First-principles data

SnNbS$_{2}$Se$_{2}$ in P$\bar{3}$m1, trigonal; r2SCAN+rVV10; volume 22.5 Å³/atom